Simulation summary

compound, symmetry, case, theory, remark, result
Ba2(C3O3N3)(OCN), P-1, holes, r²SCAN with spin–orbit coupling, "The holes are so heavy that they may hop rather than move in bands, which the calculation assumes", Seebeck coefficient at 600 K and a carrier concentration of 1e+18 cm⁻³ 798 μV K⁻¹; Seebeck coefficient at 600 K and a carrier concentration of 1e+19 cm⁻³ 600 μV K⁻¹; Seebeck coefficient at 600 K and a carrier concentration of 1e+20 cm⁻³ 401 μV K⁻¹; Seebeck coefficient at 600 K and a carrier concentration of 1e+21 cm⁻³ 202 μV K⁻¹
Sr2CaF6, "Immm, No. 71", -, DFT-r2SCAN, -, highest infrared-active longitudinal optical mode frequency 421 cm^-1